Calculated properties

monoclinic InAlTe3 [Cc, monoclinic], Si(Al), at the chemical potential limit most favorable to the defect by r²SCAN+rVV10 with HSE06 band edges -> E_form at the VBM (q = +1) 0.17 eV, E_form at the VBM (q = 0) 1.33 eV, E_form at the VBM (q = -1) 2.58 eV